Simulation summary

Task: estimate the ωB97M-V//ωB97X-D3(BJ) result for the gas-phase ion-pair formation e⁻ + Sc(NHMe)3 → Sc(NHMe)2⁺ + NHMe⁻ + e⁻ (remark: not checked against measurements).
Answer: thermochemical threshold at 0 K 9.07 eV